Calculated properties

- InHf$_2$N (space group P6$_3$/mmc, #194), biaxially strained by +1% in the (11$\bar{2}$0) plane: PBEsol (remark: without LO-TO splitting) top zone-centre optical mode 542 cm^-1
- HgPb$_3$S$_2$Se$_2$ (space group R3m, #160): LDA (remark: without LO-TO splitting) top zone-centre optical mode 224 cm^-1
- ZrNbCGe (space group P$\bar{6}$m2, #187): PBEsol (remark: without LO-TO splitting) top zone-centre optical mode 595 cm^-1
- Zn2GaAl (space group C2/m): MACE-MPA-0 (machine-learned potential) (remark: doubtful: it relaxed to a cell whose proportions differ from the given one's by over 8%; without LO-TO splitting) top zone-centre optical mode 227 cm^-1